{"compound": "Cr3Sn", "space_group": "P63/mmc, hexagonal", "method": "RPA@r2SCAN", "formation energy from the elements [eV per atom]": 0.20}
{"compound": "Ti2ZnN", "space_group": "Cmcm", "method": "r2SCAN", "formation energy from the elements [eV per atom]": -1.19}
{"compound": "ScCoB2", "space_group": "Amm2, orthorhombic", "method": "HSE06", "remark": "doubtful: it relaxed to a cell whose proportions differ from the given one's by over 8%", "formation energy from the elements [eV per atom]": -0.16}
{"compound": "MoWFe2Pt4", "space_group": "P4/mmm", "system": "1 + 1 superlattice", "method": "PET-OMat-S (machine-learned potential)", "formation energy from the elements [eV per atom]": -0.24}
{"compound": "Ta2MoWN2", "space_group": "P4mm, tetragonal", "system": "superlattice with a 1 + 1 repeat", "method": "PET-OMat-S (machine-learned potential)", "formation energy from the elements [eV per atom]": -0.75}
{"compound": "SiGeS2Se2", "space_group": "C2/m, monoclinic", "system": "superlattice with a 1 + 1 repeat", "method": "LDA", "remark": "doubtful: it includes the strain energy of another functional's geometry", "formation energy from the elements [eV per atom]": -0.39}
{"compound": "Ta2Zr2In2AlGa", "space_group": "P4mm, tetragonal", "system": "superlattice with a 2 + 2 repeat", "method": "PBEsol", "formation energy from the elements [eV per atom]": -0.23}
{"compound": "BaCo2GaAs", "space_group": "Cmme, orthorhombic", "system": "superlattice with a 2 + 2 repeat", "method": "PET-OMat-S (machine-learned potential)", "formation energy from the elements [eV per atom]": -0.39}